With HSE06, we obtain for magnesium-site aluminum in MgTi₂O₂(PO₄)₂ [P2₁/c] (remark: further charges may be stable) a (0/+1) charge transition level above the VBM of 3.97 eV and a donor ionization energy (0/+1) of 1.10 eV.

Calculations on interstitial hydrogen in thorium oxyselenide [P4/nmm] with DD-RSH-CAM yield a (−1/+1) charge transition level above the VBM of 1.47 eV and a (−1/+1) charge transition level below the CBM of 0.30 eV.

Calculations on N on Te's site in SrLaSbTe [R3m] with r2SCAN+rVV10 with HSE06 band edges yield an acceptor ionization energy (−1/0) of 0.03 eV and a (−1/0) charge transition level below the CBM of 0.89 eV.

Calculations on the (101) surface of Mg3TeSe2 [Cc] (ending in Mg over MgTeSe2, from the bulk band edges) with HSE06 yield an ionisation energy of 6.49 eV.

Calculations on the LuV₂O₆ (001) surface [P1̄] (terminated by O over O and V) with r2SCAN+U yield an out-of-plane displacement of outer oxygen atoms (positive away from the slab centre) of -0.12 angstrom.

With r2SCAN, we obtain for the SrMnRhGe₂ (101) surface [I4̄m2] (terminated by Sr over Rh and Ge) a WF of 2.14 eV.

Calculations on a vacancy–vacancy defect pair (Va_O–Va_Sn) in cassiterite (stannic oxide) with HSE06 (remark: v_O–v_Sn can rearrange into a lower defect; v_Sn(-4) may not be converged; v_Sn can rearrange into a lower defect) yield a binding energy (positive means attraction) for EF at the CBM of 3.99 eV.

Calculations on a lanthanum–lanthanum defect pair (La_Ca–La_Ca) in calcium fluoride [Fm3̄m] with HSE06 (remark: the host may rearrange around La_Ca–La_Ca(-2); another spin is within 0.1 eV) yield a net spin moment at charge -2 of 2 μ_B.

Calculations on the ScInW₂O₈ (011̄2) surface [P3̄m1] (terminated by O over O, from the bulk band edges) with r2SCAN+U yield an ionisation energy of 7.09 eV.

Calculations on Co on Mo's site in 2H-MoS2 [P63/mmc] with r2SCAN+rVV10 with HSE06 band edges yield a FWHM at room temperature of the luminescence from electron capture by a centre of charge 0 of 0.19 eV.

Calculations on a copper-on-hafnium antisite defect in LaCuHf₂N₄ [Cmcm] with r2SCAN with HSE06 band edges (remark: further charges may be stable) yield a number of unpaired electrons in the -1 charge state of 0.00, a number of unpaired electrons in the -2 charge state of 1 and a number of unpaired electrons in the -3 charge state of 0.00.

With r2SCAN+rVV10, we obtain for a self-trapped electron polaron in Zn₂Sn₂As₃P [C2] (remark: no self-trapped carrier was found) a self-trapping energy of 0.00 eV.